crystal	symmetry	theory	remark	refraction index	Δn
Ruddlesden-Popper Sr2TiO4	I4/mmm	BLYP	of the electrons alone, at long wavelengths	2.21	0.0765